First-principles data

Compound & Space group & Case & Method & Electron affinity [eV] \\
\hline
orthorhombic AgInS2(100) surface & Pmn2_1, no. 31 & 4.1 Å slab & r2SCAN+D4 & 3.8 \\